First-principles data

Sr2HfMoO6 [P21/c] / r2SCAN+U / magnetic moment 0.00 μB/atom
MnIn₂SnBr₆ [P2₁/c] / r2SCAN+U+rVV10 / magnetic moment 0.00 μB/atom